DFT results

Within r2SCAN+rVV10, Ge2Se in Cmcm (at 2 GPa) is found to have a DOS near EF (about ±0.2 eV) of 0.039 states/eV per atom. Within DFT-r2SCAN, L12 Ni3Sn in Pm-3m is found to have a DOS near EF (about ±0.2 eV) of 0.665 states/eV per atom and an average Fermi velocity of 1.503 10⁵ m/s. Within SCAN, Ba2GeHg in Fm-3m (on the lattice of Sr2HgGe) is found to have a DOS near EF (about ±0.2 eV) of 0.098 states/eV per atom. Within DFT (LDA), HfNiSi2 in P4/nmm is found to have a DOS near EF (about ±0.2 eV) of 0.569 states/eV per atom. InMgRhZr in F-43m was studied in rSCAN, where its DOS near EF (about ±0.2 eV) equals 0.507 states/eV per atom and its average Fermi velocity equals 3.816 10⁵ m/s. Within r2SCAN-L, GeNbSi3Ti in C2 (on the lattice of HfTiGeSi3) is found to have a DOS near EF (about ±0.2 eV) of 0.299 states/eV per atom. Co2MgTa in P4/mmm was studied in WC, where its DOS near EF (about ±0.2 eV) equals 0.647 states/eV per atom, its average Fermi velocity equals 3.005 10⁵ m/s, its DOS spin polarization near EF equals 31.82 % and its maximum site-projected spin moment equals 0.566 μB. GaOsZr in P-62m was studied in BEEF-vdW, where its DOS near EF (about ±0.2 eV) equals 0.254 states/eV per atom. Within DFT-HSE06, Mn2Pt3 in I4/mmm (remark: not the ground state) is found to have a DOS near EF (about ±0.2 eV) of 0.272 states/eV per atom, a DOS spin polarization near EF of -11.03 % and a maximum site-projected spin moment of 4.353 μB. Within LAK, β-Nb2C in P-31m is found to have a DOS near EF (about ±0.2 eV) of 0.400 states/eV per atom. Within DFT (LDA), Ge2W in I4/mmm is found to have a DOS near EF (about ±0.2 eV) of 0.278 states/eV per atom and an average Fermi velocity of 4.668 10⁵ m/s. Hf4PSi in I422 was studied in v2-sregTM, where its DOS near EF (about ±0.2 eV) equals 0.329 states/eV per atom. Within DFT-HSE06, Ge2LaMnPd in I-4m2 (-1% biaxial strain in the (110) plane) is found to have a DOS near EF (about ±0.2 eV) of 0.238 states/eV per atom, a DOS spin polarization near EF of 14.56 %, a maximum site-projected spin moment of 4.272 μB, a strain energy per atom of 2.386 meV per atom and an average in-plane stress (σxx + σyy)/2 (tensile > 0) of -1.824 GPa. Within DFT-r2SCAN, ScZr3 in P-6m2 (on the lattice of YZr3) is found to have a DOS near EF (about ±0.2 eV) of 1.077 states/eV per atom, an average Fermi velocity of 2.349 10⁵ m/s, a directionally averaged bare plasma frequency of 2.697 eV, a basal-plane Drude plasma energy ħω_p of 3.011 eV, a ħω_p,c of 1.919 eV and a (ρλ)_avg over directions of 20.44 10⁻¹⁶ Ω m². Within DFT-r2SCAN, Lu3Ni2Rh in P4/mmm is found to have a DOS near EF (about ±0.2 eV) of 0.540 states/eV per atom. AgBa2Cu in R3m was studied in DFT-PBEsol, where its DOS near EF (about ±0.2 eV) equals 0.678 states/eV per atom, its average Fermi velocity equals 3.678 10⁵ m/s, its Voigt–Reuss–Hill shear modulus equals 8.22 GPa, its VRH Young's modulus equals 21.42 GPa, its elastic stiffness c11 equals 41.92 GPa and its elastic stiffness c12 equals 17.07 GPa. Within rev-vdW-DF2, SrGaN in P4/nmm (-3% uniaxial strain along [100]) is found to have a DOS near EF (about ±0.2 eV) of 0.174 states/eV per atom, a strain energy per atom of 5.045 meV per atom and a uniaxial normal stress (compression negative) of -2.904 GPa. Within HSEsol, Cu2Nb3 in I4/mmm is found to have a DOS near EF (about ±0.2 eV) of 0.482 states/eV per atom. Co3Fe2Si in P-3m1 was studied in DFT-HSE06, where its DOS near EF (about ±0.2 eV) equals 0.112 states/eV per atom, its DOS spin polarization near EF equals 100 %, its Voigt–Reuss–Hill shear modulus equals 121.0 GPa, its VRH Young's modulus equals 303.3 GPa, its elastic stiffness c11 equals 384.8 GPa and its elastic stiffness c12 equals 122.2 GPa. Ir7W in Fm-3m was studied in DFT-PBEsol, where its DOS near EF (about ±0.2 eV) equals 0.703 states/eV per atom, its Voigt–Reuss–Hill shear modulus equals 243.7 GPa, its VRH Young's modulus equals 603.4 GPa, its elastic stiffness c11 equals 643.0 GPa, its elastic stiffness c12 equals 254.8 GPa and its elastic stiffness c44 equals 283.7 GPa. Within DFT-PBEsol, MoNb2TaC4 in Pmmm is found to have a DOS near EF (about ±0.2 eV) of 0.405 states/eV per atom, a Voigt–Reuss–Hill shear modulus of 207.9 GPa, a VRH Young's modulus of 516.7 GPa, a Hill-averaged Poisson ratio of 0.243, a longitudinal sound speed in the polycrystalline material of 7.887 km s⁻¹ and a speed of sound (shear waves, polycrystal) of 4.598 km s⁻¹. MoS6V2 in R-3 (+2.4% uniaxial strain along [11-20], other dimensions held) was studied in r2SCAN+rVV10, where its DOS near EF (about ±0.2 eV) equals 0.617 states/eV per atom, its strain energy per atom equals 5.438 meV per atom and its uniaxial normal stress (compression negative) equals 3.983 GPa. Within vdW-DF-C09, Ga2Hg2S3Se in Cm is found to have a DOS near EF (about ±0.2 eV) of 0.380 states/eV per atom. KNaCdSn in F-43m was studied in r2SCAN+D3(BJ), where its DOS near EF (about ±0.2 eV) equals 0.064 states/eV per atom.